Computed values

crystal  system  theory  remark  log10 of the rate constant of the reaction from the adsorbed state in s⁻¹ (250 °C)
a-SiO₂ (4.1 OH/nm²)  reaction O-H* + Hf(MeCp)2Me(OMe) → O-Hf(MeCp)2(OMe)* + CH4 (Hf(MeCp)2Me(OMe) = methoxo(methyl)bis(methylcyclopentadienyl)hafnium) at a full inhibitor layer of (dimethylamino)trimethylsilane (bound by SiMe3(NMe2) + H* → SiC3H9* + C2H7N; 2.8 per nm²), less one molecule per cell,, supercell area 1.45 nm², p_gas = 10 Pa  transition-state theory on ωB97M-V//r2SCAN+rVV10  not checked against measurements; one patch of a glass that a learned potential made; the slab has a lower form; with estimated vibrations  -1.4